Simulation summary

compound	symmetry	system	theory	remark	formation enthalpy [eV]
BaSn₅Te₆	No. 12	neutral v_Te defect (site 2 of 2), 36-atom supercell, elemental reference states	PET-MAD-S 1.6 (machine-learned potential)	-	1.98
LaTi₂Zn₉	No. 12	neutral v_Zn defect (6-fold site), 36-atom supercell, elemental reference states	HSE06	doubtful: it includes the strain energy of another functional's geometry	1.18